{"compound": "gas-phase dissociative ionization e⁻ + FeCpCl(CO)2 → FeCpCl(CO)⁺ + CO + 2 e⁻", "method": "B2GP-PLYP-D3(BJ)//ωB97X-D3(BJ)", "remark": "not checked against measurements; spin-contaminated", "thermochemical reaction threshold ΔE(0 K) [eV]": 9.35}
{"compound": "the gas-phase dissociative ionization e⁻ + Mo(SiMe3)F5 → MoF5⁺ + SiMe3 + 2 e⁻", "method": "r²SCAN-D4//ωB97X-D3(BJ)", "remark": "not checked against measurements; the neutral has a lower form", "thermochemical reaction threshold ΔE(0 K) [eV]": 11.20}
{"compound": "gas-phase DEA reaction InF2Cl + e⁻ → InF2 + Cl⁻", "method": "PBE0-D3(BJ)//ωB97X-D3(BJ)", "remark": "not checked against measurements", "thermochemical reaction threshold ΔE(0 K) [eV]": 0.00}
{"compound": "dissociative (e,2e) reaction of gas-phase PHBr leading to neutral PBr and the H⁺ ion", "method": "B2GP-PLYP-D3(BJ)//ωB97X-D3(BJ)", "remark": "not checked against measurements", "thermochemical reaction threshold ΔE(0 K) [eV]": 16.54}
{"compound": "electron attachment to an isolated Pd(O2CH)2 molecule with dissociation into neutral Pd(O2CH) and the O2CH⁻ anion", "method": "B2GP-PLYP-D3(BJ)//ωB97X-D3(BJ)", "remark": "not checked against measurements", "thermochemical reaction threshold ΔE(0 K) [eV]": -0.14}
{"compound": "gas-phase dissociative electron attachment e⁻ + dmbd → CH3C(CH2)C(CH2)2 + H⁻", "system": "parent molecule: 2,3-dimethyl-1,3-butadiene", "method": "B2GP-PLYP-D3(BJ)//ωB97X-D3(BJ)", "remark": "not checked against measurements", "thermochemical reaction threshold ΔE(0 K) [eV]": 3.29}
{"compound": "the gas-phase ion-pair formation e⁻ + MoO2ClBr → MoO2Br⁺ + Cl⁻ + e⁻", "method": "r²SCAN-D4//ωB97X-D3(BJ)", "remark": "not checked against measurements", "thermochemical reaction threshold ΔE(0 K) [eV]": 9.89}
{"compound": "gas-phase dissociative ionization e⁻ + SnMe(NH2) → Sn(NH2)⁺ + CH3 + 2 e⁻", "method": "B2GP-PLYP-D3(BJ)//ωB97X-D3(BJ)", "remark": "not checked against measurements", "thermochemical reaction threshold ΔE(0 K) [eV]": 8.98}
{"compound": "the gas-phase dissociative ionization e⁻ + AsH(vinyl) → AsH + C2H3⁺ + 2 e⁻", "method": "B2GP-PLYP-D3(BJ)//ωB97X-D3(BJ)", "remark": "not checked against measurements", "thermochemical reaction threshold ΔE(0 K) [eV]": 11.56}
{"compound": "electron-induced heterolytic cleavage CoF(NH2) → Co(NH2)⁺ + F⁻ in the gas phase", "method": "B2GP-PLYP-D3(BJ)//ωB97X-D3(BJ)", "remark": "not checked against measurements", "thermochemical reaction threshold ΔE(0 K) [eV]": 9.40}
{"compound": "the gas-phase ion-pair formation e⁻ + TiCl3(NHMe) → TiCl2(NHMe)⁺ + Cl⁻ + e⁻", "method": "PBE0-D3(BJ)//ωB97X-D3(BJ)", "remark": "not checked against measurements", "thermochemical reaction threshold ΔE(0 K) [eV]": 8.31}
{"compound": "the gas-phase dissociative ionization e⁻ + MeNHNH2 → N2H3 + CH3⁺ + 2 e⁻", "system": "parent molecule: methylhydrazine", "method": "CCSD(T)//ωB97X-D3(BJ)", "thermochemical reaction threshold ΔE(0 K) [eV]": 12.56}
{"compound": "dissociative (e,2e) reaction of gas-phase IrOCl4 leading to neutral IrOCl3 and the Cl⁺ ion", "method": "CCSD(T)//ωB97X-D3(BJ)", "remark": "not checked against measurements; some of this molecule's thresholds have a large triples correction", "thermochemical reaction threshold ΔE(0 K) [eV]": 14.22}
{"compound": "the gas-phase dissociative electron attachment e⁻ + ZnMe(O2CH) → Zn(O2CH) + CH3⁻", "method": "B2GP-PLYP-D3(BJ)//ωB97X-D3(BJ)", "remark": "not checked against measurements", "thermochemical reaction threshold ΔE(0 K) [eV]": 3.11}
{"compound": "dipolar dissociation (DD) channel e + MoHCl2 → Cl⁻ + [MoHCl]⁺ + e (gas phase, rearranged cation)", "method": "CCSD(T)//ωB97X-D3(BJ)", "remark": "not checked against measurements", "thermochemical reaction threshold ΔE(0 K) [eV]": 8.49}
{"compound": "the gas-phase ion-pair formation e⁻ + TaF(OH) → TaF⁺ + OH⁻ + e⁻", "method": "r²SCAN-D4//ωB97X-D3(BJ)", "remark": "not checked against measurements; a ground state's spin is unsure", "thermochemical reaction threshold ΔE(0 K) [eV]": 11.53}
{"compound": "the gas-phase dissociative ionization e⁻ + SOBr → SO + Br⁺ + 2 e⁻", "method": "r²SCAN-D4//ωB97X-D3(BJ)", "remark": "not checked against measurements", "thermochemical reaction threshold ΔE(0 K) [eV]": 13.78}
{"compound": "the gas-phase dissociative ionization e⁻ + BMe2(OiPr) → BMe2⁺ + OiPr + 2 e⁻", "method": "B2GP-PLYP-D3(BJ)//ωB97X-D3(BJ)", "remark": "not checked against measurements", "thermochemical reaction threshold ΔE(0 K) [eV]": 11.88}
{"compound": "the gas-phase dissociative electron attachment e⁻ + GaH3(CO) → GaH3⁻ + CO", "method": "PBE0-D3(BJ)//ωB97X-D3(BJ)", "remark": "not checked against measurements", "thermochemical reaction threshold ΔE(0 K) [eV]": 0.01}
{"compound": "electron-attachment-induced CO loss from gas-phase Co(SiH3)(CO)4 giving Co(SiH3)(CO)3⁻", "method": "r²SCAN-D4//ωB97X-D3(BJ)", "remark": "not checked against measurements; the double hybrid and the other functionals disagree", "thermochemical reaction threshold ΔE(0 K) [eV]": -0.61}
{"compound": "electron-induced heterolytic cleavage AsO2 → AsO⁺ + O⁻ in the gas phase", "method": "PBE0-D3(BJ)//ωB97X-D3(BJ)", "remark": "not checked against measurements", "thermochemical reaction threshold ΔE(0 K) [eV]": 10.74}
{"compound": "the gas-phase dissociative ionization e⁻ + GaMe2(NCO) → GaMe2⁺ + NCO + 2 e⁻", "method": "ωB97M-V//ωB97X-D3(BJ)", "remark": "not checked against measurements", "thermochemical reaction threshold ΔE(0 K) [eV]": 10.55}
{"compound": "dissociative electron attachment to gas-phase SnCl2I2 yielding SnCl2I⁻ + I", "method": "ωB97M-V//ωB97X-D3(BJ)", "remark": "not checked against measurements", "thermochemical reaction threshold ΔE(0 K) [eV]": -1.73}
{"compound": "dissociative ionization of gas-phase TaO(NH2) by electron impact to give Ta(NH2)⁺ + O + 2e⁻", "method": "PBE0-D3(BJ)//ωB97X-D3(BJ)", "remark": "not checked against measurements; a ground state's spin is unsure", "thermochemical reaction threshold ΔE(0 K) [eV]": 14.66}